ZnBe3Te4 (P-43m) by r2SCAN+rVV10 -> bulk modulus 59 GPa
NbMg2N2 (P-3m1) by r2SCAN+rVV10 -> atomic volume 13 Å^3/atom